First-principles data

HSE06 predicts that the complex formed by a fluorine substitutional on oxygen and a magnesium substitutional on hafnium (F_{O}–Mg_{Hf}) in hafnium oxide (HfO2) (Pca2_1, #29) (remark: the host may rearrange around F_O–Mg_Hf(+1); the host may rearrange around Mg_Hf(0)) has a binding energy of the complex (energy released on pairing) for (F_{O}-Mg_{Hf})^1+ from F_{O}^1+ + Mg_{Hf}^0 of 0.67 eV. r²SCAN predicts that W on Hf's site next to interstitial H in HfZrO4 (Pc) (an ordered alloy) (remark: some electrons of W_Hf–H_i(-5) may be the host's own; W_Hf–H_i(-5) may not be converged; the host may rearrange around W_Hf–H_i(-5); some electrons of W_Hf(-4) may be the host's own) has a binding energy of the complex (energy released on pairing) for (W_{Hf}-H_{i})^5- from W_{Hf}^4- + H_{i}^1- of 0.23 eV. r²SCAN gives the complex formed by an arsenic substitutional on silicon and a vacant silicon site (As_{Si}–Va_{Si}) in α-quartz silica (P3_221, #154) a binding energy of the complex (energy released on pairing) for (As_{Si}-Va_{Si})^0 from As_{Si}^1+ + Va_{Si}^1- of 2.65 eV. HSE06 predicts that the complex formed by tellurium at a substitutional site and interstitial hydrogen (Te_{Si}–H_{i}) in diamond cubic silicon has a binding energy of the complex (energy released on pairing) for (Te_{Si}-H_{i})^1+ from Te_{Si}^2+ + H_{i}^1- of 1.99 eV.